DFT-r2SCAN run on tetragonal AlNbZn₂ [P4/mmm, no. 123] finished: atomic volume = 15 Å³ per atom